Calculated properties

AlGa<sub>2</sub> in No. 139 (in the InGa<sub>2</sub> lattice) was studied in hybrid DFT (HSE06), where its calculated electronic band gap equals 0.0 eV.